Computed values

Within r²SCAN+rVV10 shifted to the HSE06 gap, C30H22Cl4CuN8O4 (space group P-1, #2) is found to have a refractive index at 589 nm in a direction 36° from the a axis of 1.65, a n at 589 nm along the indicatrix axis 24° from the crystallographic c axis of 1.90 and a refractive index at 589 nm in a direction 60° from the a axis of 2.39. C8H10BLiO10 (space group P-1, #2) was studied in r²SCAN+rVV10 shifted to the HSE06 gap, where its n at 589 nm along the indicatrix axis 26° from the crystallographic c axis equals 1.49, its refractive index at 589 nm in a direction 58° from the b axis equals 1.50 and its refractive index at 589 nm in a direction 35° from the a axis equals 1.68. Na2PbNiF6 (space group C2/m) was studied in r²SCAN+U shifted to the HSE06 gap, where its refractive index n along [010] at λ = 589 nm equals 1.59, its n at 589 nm along the indicatrix axis 26° from the crystallographic c axis equals 1.60 and its refractive index at 589 nm in a direction 59° from the a axis equals 1.60. RbPbSbBr6 (space group P312, #149) was studied in r²SCAN shifted to the HSE06 gap + spin-orbit coupling, where its ordinary index n_o at 589 nm (E ⊥ c) equals 2.23 and its refractive index for 589 nm light polarised parallel to the c-axis equals 2.19.